Formula & Symmetry & Method & Remark & Result \\
\hline
TiN on nitride planes Al·Al·Al·Al·Al·Al·Al·Al·Al·Al·Al·Al·Al on GaN at +0% strain, In in channel plane 6 & - & LDA & planes in order from the GaN & sheet density 29.9 10¹²/cm²; mean barrier height 1.89 eV; least buckling of a nitride plane 0.54 Å; depth of the electron gas 11.1 Å; subband splitting 0.638 eV \\
orthorhombic Cs₂NaCaF₅ & #47 & r²SCAN & - & formation energy -3.32 eV/atom \\